crystal, symmetry, case, functional, result
AuCu2GaS4, I-42m, +2% biaxial strain in the (001) plane, r2SCAN meta-GGA, R at 589 nm 3.084 %; refractive index at 589 nm 1.271; k (589 nm) 0.297; refractive index at 193 nm 2.076; k (193 nm) 1.432
AlAsSiS, P3m1, "+1% biaxial strain in the (0001) plane, other dimensions held", HSE06+BSE, R at 589 nm 26.88 %; refractive index at 589 nm 3.153
Al1 As1 Ga1 N1, Pmm2, -, r2SCAN meta-GGA, R at 589 nm 24.78 %; refractive index at 589 nm 2.947; k (589 nm) 0.305; refractive index at 193 nm 2.358; k (193 nm) 2.465
C1 Ge1 La1 Zn2, Cmcm, -0.8% isotropic strain within the (001) plane, r2SCAN meta-GGA, R at 589 nm 43.69 %; refractive index at 589 nm 2.999; k (589 nm) 2.305; refractive index at 193 nm 1.312; k (193 nm) 2.063